DFT results

DFT (r2SCAN) gives Sc2C (P-3m1) a maximum magnetic moment on an individual atom of 0.10 Bohr magnetons, a spontaneous magnetization of 0.00 T, an unsigned degree of spin polarisation at E_F of 0.00 % and an E(lowest non-FM order) − E(FM) of -26 meV per magnetic atom.